First-principles data

B2GP-PLYP-D3(BJ)//ωB97X-D3(BJ) gives dissociative ionization of gaseous Rh(NH2)(OAc)2 to Rh(NH2)(OAc)⁺ + OAc + 2e⁻ by electron impact (remark: not checked against measurements) a thermochemical threshold energy at 0 K of 11.34 eV. PBE0-D3(BJ)/SMD//B3LYP-D4 predicts that hydrolysis of the Si–N bond in the silicon nitride cluster model SiH(OH)2-NHSiH3 by water in aqueous solution (associative reaction in pure water with 3 more waters included explicitly, alternative to the lowest route found) (remark: this method missed its lab check; ωB97M-V's Si-N barriers are far below those from measured etch rates) has a Gibbs energy barrier at 25 °C (largest rise from the reactants or any minimum reached first) of 80.6 kJ/mol. HISS gives (O2)_i in a-Ga2O3 (relative to O2 gas with EF at the conduction band minimum, for a void-adjacent site whose q = 0 configuration is triplet O2 with neither O metal-bound) (remark: a learned potential made the glass; not checked against measurements, and a related check on crystals missed; without dispersion; one site in one model) a formation energy (charge 0) of 0.10 eV, a formation energy (charge -1) of -0.56 eV and a formation energy (charge -2) of -1.78 eV. r2SCAN+rVV10//rev-vdW-DF2 predicts that CH3CH(CH2)NC(CH3)NCH(CH3)CH3* on Co/Si-terminated CoSi(100) (remark: the same calculation in rev-vdW-DF2 missed its lab check; the slab's lower magnetic state isn't used) has a formation energy (against CH4(g), NH3(g) and H2(g)) of 5.66 eV. r2SCAN+rVV10 gives zinc blende AlN with Ga on 16.7% of the cation sites (stress-free, one quasi-random Al40Ga8N48 cell) a lattice constant a of 4.386 Å. transition-state theory on optB88-vdW//r2SCAN+rVV10 predicts that the reaction O-H* + Hf(NMe2)4 → O-Hf(NMe2)3* + HNMe2 (Hf(NMe2)4 = tetrakis(dimethylamido)hafnium) at a full inhibitor layer of 3-hexyne (bound by hexyne + H* → C6H11*; 2.5 per nm²) on a-HfO2 (6.7 OH/nm²) (1.19 nm² slab cell, gas phase at 10 Pa) (remark: not checked against measurements; a surface atom is drawn up, over an unknown barrier; an unconfirmed saddle; one patch of a glass that a learned potential made; the top may be a constrained point on the way into the layer; with estimated vibrations) has a log10 of the rate constant of the reaction from the adsorbed state in s⁻¹ (250 °C) of -4.3. LAK on r2SCAN geometries gives an O atom (bonded to 2 In and 2 Zn at 1.98 to 2.13 Å) in non-crystalline In–Ga–Zn oxide with [In]:[Ga]:[Zn] = 1:1:2 (no defects, quench #2) (remark: such values missed their lab check; a learned potential made the glass; the sign means little, as η is near 1) a quadrupole coupling C_Q of ¹⁷O of -1.62 MHz. ωB97X-D3(BJ) gives gaseous SnH2(NMe2)2⁻ (doublet, anion of: bis(dimethylamido)dihydridotin) (remark: the ion is at best metastable) a zero-point energy of 4.713 eV. PBE0-D3(BJ)/SMD//B3LYP-D4 predicts that the aqueous cleavage of the Si-H bond of Si(OSiH3)3-H (a cluster model of silicon's native oxide) by HF with H3O⁺ (3 further explicit waters, etchant at 1 mol/L, its parts already together, associative path) (remark: this method missed its lab check) has a Gibbs energy barrier at 25 °C (largest rise from the reactants or any minimum reached first) of 97.6 kJ/mol and a log10 of the Eyring rate per bond in s⁻¹ (25 °C, 1 mol/L of preassociated etchant) of -4.3. DD-RSH-CAM gives the Ag interstitial in ferroelectric orthorhombic zirconium dioxide (remark: a lower state may be missing; the carriers may be the host's own; this method missed its lab check on levels) a zero phonon line (electron capture at charge +2) of 4.58 eV, a relaxation energy (electron capture at charge +2) of 1.20 eV, a mean phonon energy (electron capture at charge +2) of 70 meV, a lower bound on the Huang Rhys factor (electron capture at charge +2) of 17.0, a classical barrier to nonradiative capture (electron capture at charge +2) of 2.38 eV and an emission peak if radiative (electron capture at charge +2) of 3.38 eV. r2SCAN + Kubo-Greenwood on PBEsol geometries gives a-Ru65Al35 (quenched from the liquid, stationary atoms) (remark: this method missed its lab check on glasses; a learned potential made the glass) a residual resistivity of 157 μΩ cm. PBEsol gives an α-PbO2-type (TiO2)_12 cell with 1 × Pb_Ti and 1 × V_O (lowest in energy of the arrangements tried, cell shape and volume relaxed) (remark: the same calculation in r2SCAN+rVV10 missed its lab check; the rutile cell is partly reconstructed; the rutile cell can't hold a distortion that may lower it; the α-PbO2-type cell is partly reconstructed; these methods wrongly put other TiO2 phases below rutile; the α-PbO2-type cell's phonons weren't tested) an energy relative to the rutile phase of -44.7 meV per formula unit. r2SCAN predicts that a Ga atom (bonded to 4 O; 2.99 Å from the defect) at interstitial H (charge +1; as a hydroxyl; nearest metals Zn at 2.5 Å, In at 2.7 Å, Zn at 2.8 Å, Ga at 3.0 Å and Zn at 3.0 Å) in non-crystalline In–Ga–Zn oxide with [In]:[Ga]:[Zn] = 1:3:2 (remark: not checked against measurements; a learned potential made the glass; without the cell's charged background, about 0.2 eV higher per unit of positive charge; with the core hole its sign may differ) has an initial-state Ga 1s binding-energy shift (relative to its element's mean in the defect-free film) of -0.03 eV and an initial-state Ga 1s binding-energy shift (relative to the same atom without the defect) of 0.07 eV. ωB97M-V/SMD//B3LYP-D4 predicts that the first transition state in the aqueous oxidation of the Si-Si bond of Si(OH)-Si at a corner of a ten-atom cage cut from silicon and capped with H, as on a (111) face (a cluster model of silicon) by peracetic acid (3 further explicit waters, etchant at 1 mol/L, multistep oxidation; at this point: Si-O forms and 2 H transfers) has a Si-Si Wiberg bond order (bond to the leaving group) of 0.81, an intrinsic atomic orbital charge on the central Si of 0.69 e, an intrinsic atomic orbital charge on the leaving Si of 0.08 e and a Si-O Wiberg bond order (forming bond) of 0.28. harmonic transition-state theory on optB88-vdW//rev-vdW-DF2 gives the dissociation step *Rh(CH2CHCH2)(CH2CHCH) → *Rh(CH2CHCH2) + *CH2CHCH on the (211) facet of Rh (remark: the same calculation in rev-vdW-DF2 missed its lab check on barriers; the saddle has no imaginary mode on a rigid slab) a log10 of the forward rate constant in s⁻¹ (200 °C) of 10.4, a log10 of the forward rate constant in s⁻¹ (300 °C) of 10.8, a log10 of the forward rate constant in s⁻¹ (400 °C) of 11.1 and a log10 of the backward rate constant in s⁻¹ (300 °C, per site at unit coverages) of 10.2. HSE06 on r2SCAN geometries predicts that a Zn atom (bonded to 4 O; 3.43 Å from the defect) at an O vacancy holding one H (charge -1; as H on metal; the missing O was bonded to 1 In, 1 Ga and 1 Zn; nearest metals Ga at 1.8 Å, Zn at 2.0 Å, In at 2.5 Å, Zn at 3.0 Å and Zn at 3.3 Å) in non-crystalline In–Ga–Zn oxide with [In]:[Ga]:[Zn] = 2:1:2 (remark: such values missed their lab check; a learned potential made the glass; it may ionize in a larger cell; metals trap two of the electrons, and in HSE06 such forms are almost never as stable as charge +1; includes a lasting rearrangement of the glass) has a quadrupole coupling C_Q of ⁶⁷Zn of 15.5 MHz. r2SCAN+rVV10//rev-vdW-DF2 gives the sublimation Cu3(C5HF6N2)3(s) → Cu3(C5HF6N2)3(g) (C5HF6N2 has SMILES FC(F)(F)c1cc(C(F)(F)F)[n-]n1) (P-1 molecular crystal with 2 formula units in the primitive unit cell) (remark: the same calculation in rev-vdW-DF2 missed its lab check on differences between like compounds) a static sublimation energy (no vibrations) of 195.8 kJ/mol and a sublimation enthalpy at 298 K of 191.0 kJ/mol. r2SCAN+rVV10//rev-vdW-DF2 predicts that solid Ga(C14H26N3)(Me)2 (C14H26N3 has SMILES CC(C)(C)NCc1ccc(CNC(C)(C)C)[n-]1) (hypothetical P-1 molecular crystal with 2 formula units in the primitive cell, packing taken from the Al analog) (remark: the same calculation in rev-vdW-DF2 missed its lab check on differences between like compounds) has a static sublimation energy (no vibrations) of 141.7 kJ/mol and a sublimation enthalpy at 298 K (estimated as the static energy minus 2RT) of 136.7 kJ/mol. rev-vdW-DF2 predicts that the PH3 adsorbate on the mixed molybdenum/nitrogen termination of beta-Mo2N(001) has a zero-point energy change on adsorption of 0.08 eV, a net Bader charge on the adsorbate of 0.00 e, a work function change on adsorption (one adsorbate per 1.08 nm²) of -0.38 eV and a highest harmonic wavenumber of the adsorbate of 2326 cm-1. PBE0-D3(BJ) predicts that the gas-phase reaction Zr(NMe2)3(OSiH3) → Zr(NMe2)2(OSiH3) + NMe2 has a Zr-N distance to the leaving ligand in the reactant of 2.036 Å, a total Wiberg-Mayer bond order to the leaving ligand of 0.98, a relaxed force constant of the bond that breaks of 290 N/m, a Bader charge on the leaving ligand in the reactant of -0.57 e and an electronic dissociation energy to unrelaxed fragments of 394 kJ/mol. HSE06 ΔSCF on r2SCAN+rVV10 geometries gives a surface O atom (bonded to H and Si, and to Si of the adsorbate; donating an H bond to O; level with the adsorbate-free surface's top heavy atom) beside intact adsorbed SiF2 on α-cristobalite SiO2(101) with 4.9 single silanols per nm² (coverage 0.61 per nm²) (remark: its lab check passed, but had no case like this; at best metastable, as a reacted form is lower) a core-level O 1s binding energy (from the vacuum level of the adsorbate-free surface, calibrated to one measured line) of 539.52 eV and a core-level O 1s binding-energy shift (relative to the substrate's own line) of 1.56 eV. PBEsol + Boltzmann transport with a constant mean free path gives HfRuSi (space group P-62m) (r2SCAN structure) (remark: the same calculation in r2SCAN missed its lab check; so anisotropic that a polycrystal's value can lie far from the mean) an ordinary weak-field Hall coefficient at 295 K (negative if electron-like) (field along a) of -3.41 ×10⁻¹⁰ m³/C, an ordinary weak-field Hall coefficient at 295 K (negative if electron-like) (field along c) of -4.46 ×10⁻¹⁰ m³/C and an ordinary weak-field Hall coefficient at 295 K (negative if electron-like) (averaged over directions) of -3.76 ×10⁻¹⁰ m³/C. harmonic transition-state theory on rev-vdW-DF2 gives the elementary step AlHF2* → AlHF* + F* at the Al/Co-terminated (110) surface of CoAl (remark: this method missed its lab check on barriers) a log10 of the forward rate constant in s⁻¹ (200 °C) of 5.7, a log10 of the forward rate constant in s⁻¹ (300 °C) of 7.0, a log10 of the forward rate constant in s⁻¹ (400 °C) of 7.9, a log10 of the backward rate constant in s⁻¹ (300 °C, per site at unit coverages) of 12.1 and a log10 of the reaction probability per collision from the gas (300 °C) of 0.0. r2SCAN predicts that an In atom (bonded to 4 O and 1 H; to 5 O without the defect; 1.97 Å from the defect) at an O vacancy holding one H (charge +1; as H on metal; the missing O was bonded to 2 In and 2 Zn; nearest metals Zn at 1.8 Å, In at 2.2 Å, Zn at 2.6 Å, In at 3.1 Å and Ga at 3.1 Å) in non-crystalline In–Ga–Zn oxide with [In]:[Ga]:[Zn] = 3:1:1 (remark: not checked against measurements; a learned potential made the glass; without the cell's charged background, about 0.2 eV higher per unit of positive charge; with the core hole its sign may differ) has an initial-state In 1s binding-energy shift (relative to its element's mean in the defect-free film) of 0.70 eV and an initial-state In 1s binding-energy shift (relative to the same atom without the defect) of 0.32 eV.